Simulation summary

compound; space group; system; method; DOS within ~0.4 eV of EF [states/eV per atom]
C7GeSi8; Pm; N_{C} defect (site 1 of 7), N doping level: 14.3%; DFT (PBEsol); 0.170